PBEsol gives Ni substituting for Nb in NbAu2 [P6/mmm] (1 in 9) a density of states within about 0.4 eV of the Fermi level of 0.484 states/eV per atom.
PBEsol gives a Ta-on-vanadium substitution (next to 12 Co) in monoclinic V3Co7 [C2/m, monoclinic] (substitution level 1/9) a density of states within about 0.4 eV of the Fermi level of 1.003 states/eV per atom.
SOGGA gives an O-on-N substitution (site 2 of 3) in hexagonal Zr3Nb2MoN6 [P-6m2, hexagonal] (x_O = 4.17%) a density of states within about 0.4 eV of the Fermi level of 0.430 states/eV per atom.
HSE06 gives hexagonal YZnSn [P6_3/mmc, hexagonal] a density of states within about 0.4 eV of the Fermi level of 0.152 states/eV per atom.
AM05 predicts that In5Sn3 [P4/mmm] has a density of states within about 0.4 eV of the Fermi level of 0.473 states/eV per atom.
HSE06 gives cubic CaPt4Ag [F-43m, cubic] (remark: doubtful) a density of states within about 0.4 eV of the Fermi level of 0.344 states/eV per atom.
r2SCAN predicts that Cd substituting for Nb in cubic perovskite BaNbO3 [Pm-3m] (1 in 8) has a density of states within about 0.4 eV of the Fermi level of 0.252 states/eV per atom.
LDA predicts that a Zn-on-Al substitution (site 1 of 3) in tetragonal Ni4AuAl3 [P4/mmm, tetragonal] (substitution level 1/12) has a density of states within about 0.4 eV of the Fermi level of 0.469 states/eV per atom.